{"compound": "Sr2CoSbO6", "space_group": "P21/c", "method": "r2SCAN+U", "average Bader volume of Sr [Å3]": 15.6, "average Bader volume of Co [Å3]": 7.5, "average Bader volume of Sb [Å3]": 8.6, "average Bader volume of O [Å3]": 12.7}
{"compound": "BaSrPdSi3", "space_group": "Fmmm", "method": "r2SCAN meta-GGA", "DOS at the Fermi level [per eV per atom]": 0.42}